crystal  symmetry  theory  size of the K NMR quadrupolar coupling C$_Q$ [MHz]  frequency of the uppermost K NQR line [MHz]  V$_{zz}$ at the Cd nucleus [×10²¹ V/m²]  electric field gradient asymmetry η at the cadmium nucleus
CdKRbCl$_4$  #107  r²SCAN+rVV10  1.03  0.517  -3.57  0.00